First-principles data

| formula | case | theory | remark | shortest Au-Au bond length in the cluster [Å] | minimum distance to surface O atoms [Å] | cluster net charge from Bader analysis [e] | cluster net spin magnetic moment from Hirshfeld analysis [Bohr magnetons] | adhesion energy from a single-point free-cluster reference at the supported geometry (positive if bound) [eV] |
|---|---|---|---|---|---|---|---|---|
| gold cluster (n = 6) on a bare RuO2(110) substrate | most favorable stacked or standing-up configuration | PBEsol | the slab's magnetism may be an artefact | 2.62 | 2.05 | 0.86 | 0.0 | 6.23 |